crystal & system & functional & remark & E$_{vac}$(P+ face) − E$_{vac}$(P− face) [eV] & ionization energy shift with respect to the bare film (referenced to the bulk band edge, average of both faces) [eV] \\
\hline
a free-standing (111) film of 5 cation layers cut from polar orthorhombic (Pca21) ZrO2 & polar axis c, with 1 H2O taken up on each face and 1 × (H⁺ taken off on the positive face and H⁺ added on the negative face) per 46 Å² cell & r2SCAN+rVV10 & not checked against measurements; sensitive to the arrangement of H & 0.02 & -0.60 \\